{"compound": "RhZnAgF6", "space_group": "P-31c", "method": "r2SCAN shifted to the HSE06 gap", "onset of direct absorption at 1 per μm [eV]": 4.03, "calculated onset above band gap [eV]": 0.12, "onset of direct absorption at 10 per μm [eV]": 4.06, "direct absorption at 589 nm [per μm]": 0.00, "efficiency of an ideal solar cell 0.5 μm thick by direct absorption [%]": 0.0}
{"compound": "SnBa2F8", "space_group": "C2/m", "method": "r2SCAN shifted to the HSE06 gap", "onset of direct absorption at 1 per μm [eV]": 7.19, "calculated onset above band gap [eV]": 0.47, "onset of direct absorption at 10 per μm [eV]": 8.64, "direct absorption at 589 nm [per μm]": 0.00, "efficiency of an ideal solar cell 0.5 μm thick by direct absorption [%]": 0.0}
{"compound": "NdMn2O5", "space_group": "Pbam", "method": "r2SCAN+U shifted to the HSE06 gap", "remark": "4f levels left out", "onset of direct absorption at 1 per μm [eV]": 3.35, "calculated onset above band gap [eV]": 0.24, "onset of direct absorption at 10 per μm [eV]": 3.71, "direct absorption at 589 nm [per μm]": 0.00, "efficiency of an ideal solar cell 0.5 μm thick by direct absorption [%]": 2.2}
{"compound": "PrHBr2", "space_group": "R3m", "method": "r2SCAN+rVV10 shifted to the HSE06 gap", "remark": "4f levels left out", "onset of direct absorption at 1 per μm [eV]": 4.62, "calculated onset above band gap [eV]": 0.00, "onset of direct absorption at 10 per μm [eV]": 4.78, "direct absorption at 589 nm [per μm]": 0.00, "efficiency of an ideal solar cell 0.5 μm thick by direct absorption [%]": 0.0}